First-principles data

| Crystal | Case | Method | Remark | Result |
|---|---|---|---|---|
| gas-phase reaction AlBr3(thf) → AlBr3 + THF | thf: tetrahydrofuran | a collision-limit estimate on ωB97M(2)//PBE0-D3(BJ) | not checked against measurements | log₁₀ of the upper-bound high-pressure-limit rate coefficient in s⁻¹ at 200 °C 2.0; log₁₀ of the upper-bound high-pressure-limit rate coefficient in s⁻¹ at 300 °C 4.9; log₁₀ of the upper-bound high-pressure-limit rate coefficient in s⁻¹ at 400 °C 6.9 |
| gas-phase reaction [SnF4]2 → 2 SnF4 | - | a collision-limit estimate on ωB97M-V//PBE0-D3(BJ) | not checked against measurements | log₁₀ of the upper-bound high-pressure-limit rate coefficient in s⁻¹ at 200 °C 9.3; log₁₀ of the upper-bound high-pressure-limit rate coefficient in s⁻¹ at 300 °C 10.8; log₁₀ of the upper-bound high-pressure-limit rate coefficient in s⁻¹ at 400 °C 11.8 |
| the gas-phase reaction GaBr3(AsH3) → GaBr3 + AsH3 | - | a collision-limit estimate on CCSD(T)//PBE0-D3(BJ) | not checked against measurements | log₁₀ of the upper-bound high-pressure-limit rate coefficient in s⁻¹ at 200 °C 12.0; log₁₀ of the upper-bound high-pressure-limit rate coefficient in s⁻¹ at 300 °C 12.9 |
| the gas-phase reaction Ti(NMe2)3(dmp) → Ti(NMe2)3 + dmp | dmp: 3-dimethylaminopropyl | a collision-limit estimate on r2SCAN-D4//PBE0-D3(BJ) | not checked against measurements | log₁₀ of the upper-bound high-pressure-limit rate coefficient in s⁻¹ at 200 °C -7.1; log₁₀ of the upper-bound high-pressure-limit rate coefficient in s⁻¹ at 300 °C -2.0; log₁₀ of the upper-bound high-pressure-limit rate coefficient in s⁻¹ at 400 °C 1.5 |
| gas-phase reaction RuCpI(CO)2 → RuCp(CO)2 + I | - | a collision-limit estimate on ωB97M(2)//PBE0-D3(BJ) | not checked against measurements | log₁₀ of the upper-bound high-pressure-limit rate coefficient in s⁻¹ at 200 °C -11.5; log₁₀ of the upper-bound high-pressure-limit rate coefficient in s⁻¹ at 300 °C -6.5; log₁₀ of the upper-bound high-pressure-limit rate coefficient in s⁻¹ at 400 °C -3.0 |
| gas-phase reaction AlH3(NH3) → AlH3 + NH3 | - | a collision-limit estimate on ωB97M(2)//PBE0-D3(BJ) | not checked against measurements | log₁₀ of the upper-bound high-pressure-limit rate coefficient in s⁻¹ at 200 °C 4.4; log₁₀ of the upper-bound high-pressure-limit rate coefficient in s⁻¹ at 300 °C 6.5; log₁₀ of the upper-bound high-pressure-limit rate coefficient in s⁻¹ at 400 °C 8.0 |
| gas-phase reaction V(NHtBu)4 → V(NHtBu)3 + NHtBu | - | a collision-limit estimate on r2SCAN-D4//PBE0-D3(BJ) | not checked against measurements | log₁₀ of the upper-bound high-pressure-limit rate coefficient in s⁻¹ at 200 °C -13.1; log₁₀ of the upper-bound high-pressure-limit rate coefficient in s⁻¹ at 300 °C -7.1; log₁₀ of the upper-bound high-pressure-limit rate coefficient in s⁻¹ at 400 °C -2.9 |
| gas-phase reaction Cu(guan) → Cu + guan | guan: N,N'-diisopropyl-2-dimethylamidoguanidinato | a collision-limit estimate on PBE0-D3(BJ) | not checked against measurements | log₁₀ of the upper-bound high-pressure-limit rate coefficient in s⁻¹ at 200 °C -9.6; log₁₀ of the upper-bound high-pressure-limit rate coefficient in s⁻¹ at 300 °C -4.9; log₁₀ of the upper-bound high-pressure-limit rate coefficient in s⁻¹ at 400 °C -1.7 |
| gas-phase reaction HfCl(OH)3 → Hf(OH)3 + Cl | - | a collision-limit estimate on CCSD(T)//PBE0-D3(BJ) | not checked against measurements | log₁₀ of the upper-bound high-pressure-limit rate coefficient in s⁻¹ at 200 °C -40.2; log₁₀ of the upper-bound high-pressure-limit rate coefficient in s⁻¹ at 300 °C -30.4; log₁₀ of the upper-bound high-pressure-limit rate coefficient in s⁻¹ at 400 °C -23.5 |
| gas-phase reaction TiCl2(NMe2)2 → TiCl(NMe2)2 + Cl | - | a collision-limit estimate on ωB97M(2)//PBE0-D3(BJ) | not checked against measurements | log₁₀ of the upper-bound high-pressure-limit rate coefficient in s⁻¹ at 200 °C -32.5; log₁₀ of the upper-bound high-pressure-limit rate coefficient in s⁻¹ at 300 °C -23.9; log₁₀ of the upper-bound high-pressure-limit rate coefficient in s⁻¹ at 400 °C -17.9 |
| the gas-phase reaction VOI3 → VOI2 + I | - | a collision-limit estimate on PBE0-D3(BJ) | not checked against measurements | log₁₀ of the upper-bound high-pressure-limit rate coefficient in s⁻¹ at 200 °C -2.8; log₁₀ of the upper-bound high-pressure-limit rate coefficient in s⁻¹ at 300 °C 0.7; log₁₀ of the upper-bound high-pressure-limit rate coefficient in s⁻¹ at 400 °C 3.2 |
| gas-phase reaction TeMe(SiMe3) → TeMe + SiMe3 | - | a collision-limit estimate on r2SCAN-D4//PBE0-D3(BJ) | not checked against measurements; spin-orbit coupling is treated only roughly | log₁₀ of the upper-bound high-pressure-limit rate coefficient in s⁻¹ at 200 °C -10.6; log₁₀ of the upper-bound high-pressure-limit rate coefficient in s⁻¹ at 300 °C -5.6; log₁₀ of the upper-bound high-pressure-limit rate coefficient in s⁻¹ at 400 °C -2.0 |
| the gas-phase reaction InMe2(OSiH3) → InMe2 + OSiH3 | - | a collision-limit estimate on ωB97M(2)//PBE0-D3(BJ) | not checked against measurements | log₁₀ of the upper-bound high-pressure-limit rate coefficient in s⁻¹ at 200 °C -28.8; log₁₀ of the upper-bound high-pressure-limit rate coefficient in s⁻¹ at 300 °C -20.5; log₁₀ of the upper-bound high-pressure-limit rate coefficient in s⁻¹ at 400 °C -14.7 |
| gas-phase reaction AuMe3(vtms) → AuMe3 + SiMe3(vinyl) | vtms: vinyltrimethylsilane | a collision-limit estimate on r2SCAN-D4//PBE0-D3(BJ) | not checked against measurements; at the collision or kT/h limit | log₁₀ of the upper-bound high-pressure-limit rate coefficient in s⁻¹ at 400 °C 13.1 |
| gas-phase reaction ZnMe(NSi2H6) → ZnMe + NSi2H6 | NSi2H6: disilylamido | a collision-limit estimate on ωB97M(2)//PBE0-D3(BJ) | not checked against measurements | log₁₀ of the upper-bound high-pressure-limit rate coefficient in s⁻¹ at 200 °C -26.6; log₁₀ of the upper-bound high-pressure-limit rate coefficient in s⁻¹ at 300 °C -18.7; log₁₀ of the upper-bound high-pressure-limit rate coefficient in s⁻¹ at 400 °C -13.2 |
| gas-phase reaction SiI3 → SiI2 + I | - | a collision-limit estimate on ωB97M-V//PBE0-D3(BJ) | not checked against measurements | log₁₀ of the upper-bound high-pressure-limit rate coefficient in s⁻¹ at 200 °C 1.8; log₁₀ of the upper-bound high-pressure-limit rate coefficient in s⁻¹ at 300 °C 4.4; log₁₀ of the upper-bound high-pressure-limit rate coefficient in s⁻¹ at 400 °C 6.1 |
| gas-phase reaction AlCl2(Me-amd) → AlCl2 + Me-amd | Me-amd: N,N'-dimethylacetamidinato | a collision-limit estimate on PBE0-D3(BJ) | not checked against measurements | log₁₀ of the upper-bound high-pressure-limit rate coefficient in s⁻¹ at 200 °C -35.3; log₁₀ of the upper-bound high-pressure-limit rate coefficient in s⁻¹ at 300 °C -25.6; log₁₀ of the upper-bound high-pressure-limit rate coefficient in s⁻¹ at 400 °C -18.8 |
| gas-phase reaction MnCp(CO)2(N2) → MnCp(CO)2 + N2 | - | a collision-limit estimate on ωB97M-V//PBE0-D3(BJ) | not checked against measurements; unsure, as CCSD(T) disagrees; a ground state's spin is unsure | log₁₀ of the upper-bound high-pressure-limit rate coefficient in s⁻¹ at 200 °C 10.4; log₁₀ of the upper-bound high-pressure-limit rate coefficient in s⁻¹ at 300 °C 11.8; log₁₀ of the upper-bound high-pressure-limit rate coefficient in s⁻¹ at 400 °C 12.8 |
| the gas-phase reaction InCl2(NMe2) → InCl2 + NMe2 | - | a collision-limit estimate on PBE0-D3(BJ) | not checked against measurements | log₁₀ of the upper-bound high-pressure-limit rate coefficient in s⁻¹ at 200 °C -4.2; log₁₀ of the upper-bound high-pressure-limit rate coefficient in s⁻¹ at 300 °C 0.0; log₁₀ of the upper-bound high-pressure-limit rate coefficient in s⁻¹ at 400 °C 2.9 |
| gas-phase reaction Si(NMe2)3(OSiMe3) → Si(NMe2)3 + OSiMe3 | - | a collision-limit estimate on CCSD(T)//PBE0-D3(BJ) | not checked against measurements | log₁₀ of the upper-bound high-pressure-limit rate coefficient in s⁻¹ at 200 °C -44.7; log₁₀ of the upper-bound high-pressure-limit rate coefficient in s⁻¹ at 300 °C -33.2; log₁₀ of the upper-bound high-pressure-limit rate coefficient in s⁻¹ at 400 °C -25.1 |
| gas-phase reaction TiF2 → TiF + F | - | a collision-limit estimate on CCSD(T)//PBE0-D3(BJ) | not checked against measurements | log₁₀ of the upper-bound high-pressure-limit rate coefficient in s⁻¹ at 200 °C -53.5; log₁₀ of the upper-bound high-pressure-limit rate coefficient in s⁻¹ at 300 °C -41.3; log₁₀ of the upper-bound high-pressure-limit rate coefficient in s⁻¹ at 400 °C -32.8 |
| gas-phase reaction Hf(NMe2)3(hfac) → Hf(NMe2)3 + hfac | hfac: hexafluoroacetylacetonato | a collision-limit estimate on ωB97M-V//PBE0-D3(BJ) | not checked against measurements | log₁₀ of the upper-bound high-pressure-limit rate coefficient in s⁻¹ at 200 °C -40.0; log₁₀ of the upper-bound high-pressure-limit rate coefficient in s⁻¹ at 300 °C -29.2; log₁₀ of the upper-bound high-pressure-limit rate coefficient in s⁻¹ at 400 °C -21.7 |
| gas-phase reaction TeCl(SH) → TeCl + SH | - | a collision-limit estimate on CCSD(T)//PBE0-D3(BJ) | not checked against measurements; spin-orbit coupling is treated only roughly | log₁₀ of the upper-bound high-pressure-limit rate coefficient in s⁻¹ at 200 °C -7.2; log₁₀ of the upper-bound high-pressure-limit rate coefficient in s⁻¹ at 300 °C -3.1; log₁₀ of the upper-bound high-pressure-limit rate coefficient in s⁻¹ at 400 °C -0.2 |
| the gas-phase reaction Ta(NtBu)(OtBu)3 → Ta(NtBu)(OtBu)2 + OtBu | - | a collision-limit estimate on PBE0-D3(BJ) | not checked against measurements | log₁₀ of the upper-bound high-pressure-limit rate coefficient in s⁻¹ at 200 °C -30.4; log₁₀ of the upper-bound high-pressure-limit rate coefficient in s⁻¹ at 300 °C -21.2; log₁₀ of the upper-bound high-pressure-limit rate coefficient in s⁻¹ at 400 °C -14.8 |
| gas-phase reaction Li(Me-amd) → Li + Me-amd | Me-amd: N,N'-dimethylacetamidinato | a collision-limit estimate on r2SCAN-D4//PBE0-D3(BJ) | not checked against measurements | log₁₀ of the upper-bound high-pressure-limit rate coefficient in s⁻¹ at 200 °C -21.4; log₁₀ of the upper-bound high-pressure-limit rate coefficient in s⁻¹ at 300 °C -14.7; log₁₀ of the upper-bound high-pressure-limit rate coefficient in s⁻¹ at 400 °C -10.1 |
| gas-phase reaction GaH2(OtBu) → GaH(OtBu) + H | - | a collision-limit estimate on r2SCAN-D4//PBE0-D3(BJ) | not checked against measurements | log₁₀ of the upper-bound high-pressure-limit rate coefficient in s⁻¹ at 200 °C -18.1; log₁₀ of the upper-bound high-pressure-limit rate coefficient in s⁻¹ at 300 °C -12.0; log₁₀ of the upper-bound high-pressure-limit rate coefficient in s⁻¹ at 400 °C -7.8 |
| the gas-phase reaction ScCl3(NH3) → ScCl3 + NH3 | - | a collision-limit estimate on PBE0-D3(BJ) | not checked against measurements | log₁₀ of the upper-bound high-pressure-limit rate coefficient in s⁻¹ at 200 °C 0.2; log₁₀ of the upper-bound high-pressure-limit rate coefficient in s⁻¹ at 300 °C 3.1; log₁₀ of the upper-bound high-pressure-limit rate coefficient in s⁻¹ at 400 °C 5.1 |
| gas-phase reaction Ti(OH) → Ti + OH | - | a collision-limit estimate on ωB97M-V//PBE0-D3(BJ) | not checked against measurements; a ground state's spin is unsure | log₁₀ of the upper-bound high-pressure-limit rate coefficient in s⁻¹ at 200 °C -31.3; log₁₀ of the upper-bound high-pressure-limit rate coefficient in s⁻¹ at 300 °C -23.1; log₁₀ of the upper-bound high-pressure-limit rate coefficient in s⁻¹ at 400 °C -17.3 |
| gas-phase reaction Zr(NMe2)3(NEtMe) → Zr(NMe2)3 + NEtMe | - | a collision-limit estimate on PBE0-D3(BJ) | not checked against measurements | log₁₀ of the upper-bound high-pressure-limit rate coefficient in s⁻¹ at 200 °C -19.2; log₁₀ of the upper-bound high-pressure-limit rate coefficient in s⁻¹ at 300 °C -12.4; log₁₀ of the upper-bound high-pressure-limit rate coefficient in s⁻¹ at 400 °C -7.6 |
| gas-phase reaction InCl2(SMe) → InCl2 + SMe | - | a collision-limit estimate on ωB97M(2)//PBE0-D3(BJ) | not checked against measurements | log₁₀ of the upper-bound high-pressure-limit rate coefficient in s⁻¹ at 200 °C -12.0; log₁₀ of the upper-bound high-pressure-limit rate coefficient in s⁻¹ at 300 °C -6.6; log₁₀ of the upper-bound high-pressure-limit rate coefficient in s⁻¹ at 400 °C -2.9 |
| gas-phase reaction SnMe2F2 → SnMe2F + F | - | a collision-limit estimate on r2SCAN-D4//PBE0-D3(BJ) | not checked against measurements | log₁₀ of the upper-bound high-pressure-limit rate coefficient in s⁻¹ at 200 °C -37.8; log₁₀ of the upper-bound high-pressure-limit rate coefficient in s⁻¹ at 300 °C -28.2; log₁₀ of the upper-bound high-pressure-limit rate coefficient in s⁻¹ at 400 °C -21.4 |
| gas-phase reaction AlF3(OMe2) → AlF3 + Me2O | - | a collision-limit estimate on PBE0-D3(BJ) | not checked against measurements | log₁₀ of the upper-bound high-pressure-limit rate coefficient in s⁻¹ at 200 °C 1.7; log₁₀ of the upper-bound high-pressure-limit rate coefficient in s⁻¹ at 300 °C 4.5; log₁₀ of the upper-bound high-pressure-limit rate coefficient in s⁻¹ at 400 °C 6.4 |